{"compound": "IrMn₂Ba₃O₉", "space_group": "R-3m", "method": "r2SCAN+U", "first moment of the normalized phonon density of states [cm-1]": 311, "Debye temperature θ_D from the average phonon frequency [K]": 596, "width of the largest phonon bandgap [cm-1]": 0, "ZPE [meV per atom]": 57.8, "c_v at 298 K [J/g·K]": 0.352}
{"compound": "GdFeO3-type bismuth manganese trioxide", "method": "r2SCAN+U", "average phonon frequency of the Bi atoms [cm-1]": 92, "average phonon frequency of the Mn atoms [cm-1]": 269, "average phonon frequency of the O atoms [cm-1]": 352}